According to r2SCAN meta-GGA, NdNiAl2 (space group Cmcm) (+2% uniaxial strain along [001], other dimensions held) has a calculated band gap of 0.00 eV.
At the SCAN0 level, Ca2AlCrF10 (space group P-1) shows a magnetic moment of 0.21 μB per atom.
At the AM05 level, Ir5Co7 (space group P3m1, no. 156) (remark: not the ground state; doubtful: it includes the strain energy of another functional's geometry) shows a formation energy of 0.07 eV per atom.
At the DFT (PBEsol) level, PbHfSe3 (space group Pm-3m, no. 221) (remark: without LO-TO splitting) shows a highest zone-center phonon of 235 cm⁻¹.
According to r2SCAN+D3(BJ), C10H8Cl2AgI2N2 (space group P-1, no. 2) (-2.4% biaxial strain parallel to (001)) has a density of states within about 0.4 eV of the Fermi level of 0.110 states/eV per atom, an energy relative to the unstrained cell of 1.270 meV/atom and a mean in-plane stress, positive in tension of -0.697 GPa.
At the r2SCAN+rVV10 level, Ta2MoSe4Te2 (space group P3m1) shows a formation energy of -0.71 eV per atom.
At the DFT-LDA level, CdZn5SSe5 (space group P3m1, no. 156) (uniaxial [11-20] strain of -2.4%) shows a calculated smallest direct gap of 1.076 eV.
At the DFT (PBEsol) level, FePtPdMn (space group I-4m2) (remark: not the ground state) shows a formation energy of -0.11 eV per atom.
At the r2SCAN meta-GGA level, FeZn6 (space group Fm-3m, no. 225) (NM calculation) shows a lattice constant a of 7.341 Å, a density of 7.523 g/cm³ and a mean distance to the nearest neighbour of 2.596 Å.
At the OFR2 level, Hf2WCr2Mo (space group C2/m) shows a volume of 16.1 Å³ per atom.
According to PBEsol+DMFT, MoTa3Co7Cu (space group P3m1, no. 156) has a largest lasting moment of a d shell in the paramagnet of 0.377 μB, a largest instantaneous moment of a d shell of 1.796 μB and a mass enhancement of the quasiparticles of 1.403.
At the r2SCAN meta-GGA level, MgInH5 (space group Immm, no. 71) shows an onset of strong absorption (10 per μm) of 3.653 eV, a reflectance at 589 nm of 14.16 %, a refractive index at 589 nm of 2.207, an extinction coefficient at 589 nm of 0.000, a refractive index at 193 nm of 2.043 and an extinction coefficient at 193 nm of 1.582.
According to DFT-LDA, Na2CdMnCl6 (space group R3, no. 146) has an electron effective mass of 1.34 electron masses.
According to r2SCAN meta-GGA, Hf2CrZn (space group P4/mmm, no. 123) has a volume of 17.2 Å³ per atom.
According to PET-OMAD-S (machine-learned potential), PbHg2ZnS4 (space group R3m, no. 160) has a volume of 25.5 Å³ per atom.
According to DFT (PBEsol), ZrMoVN3 (space group Imm2, no. 44) has a volume of 10.3 Å³ per atom.